With GGA-PBEsol, we obtain for a Janus monolayer of SnS-type PbGeTe₂ with the GeTe half above and the PbTe half below (zero polar displacement, clamped to the polar-phase cell) (remark: not checked against measurements) an energy relative to the polar form of 57.13 meV per 4-atom cell.
Calculations on a 2D SnSiSSe sheet with the SnS prototype structure, Si and S on the upper face and Sn and Se on the lower face (diagonally displaced polar state, full cell relaxation) with DFT-LDA (remark: not checked against measurements; the gap closes away from the polar form, so it's sensitive to the k-mesh) yield an energy relative to the polar form of 67.97 meV per 4-atom cell.
Calculations on a 2D SnSiSeTe sheet with the SnS prototype structure, Si and Se on the upper face and Sn and Te on the lower face (off-centring reoriented along the zigzag axis, fixed polar-form cell) with r2SCAN+rVV10 (remark: not checked against measurements; the gap closes away from the polar form, so it's sensitive to the k-mesh) yield an energy relative to the polar form of 710.81 meV per 4-atom cell.
With r²SCAN, we obtain for an SnS-type monolayer of GeSe (at -2% biaxial strain, in a form that is relaxed from a start with the two planes slid opposite ways, and the metals close together between the chalcogens, on the polar form's lattice) (remark: not checked against measurements; the gap closes away from the polar form, so it's sensitive to the k-mesh) an energy relative to the polar form of -51.32 meV per 4-atom cell.